Simulation summary

compound, system, method, mean separation of the defect's carbon atom from 3 neighbouring aluminum atoms [Å]
Al1 N1, "vacancy–C defect pair (V_N–C_N), charge state +1, Cs symmetry", HSE06 at r²SCAN's lattice, 1.885
sapphire (Al2O3), "Cu–C defect pair (Cu_i–C_O), charge state 0, C1 symmetry", PBEsol at r²SCAN's lattice, 1.922